With r²SCAN, we obtain for a Zn atom (neighbours O at 1.97, 2.01, 2.04 and 2.09 Å; H at 1.81 Å; nearest metal Ga at 2.97 Å; 1.81 Å from the defect) at interstitial H (charge -1; as H on metal; nearest metals Zn at 1.8 Å, Zn at 2.0 Å, Ga at 2.0 Å, Ga at 2.8 Å and Zn at 3.1 Å) in amorphous InGaZnO4 cooled from the melt at 3 K/ps (remark: such values missed their lab check; a learned potential made the glass; usually not the lowest form at this charge; the sign means little, as η is near 1) a C_Q(⁶⁷Zn) of 6.7 MHz and an electric field gradient asymmetry parameter of 0.99.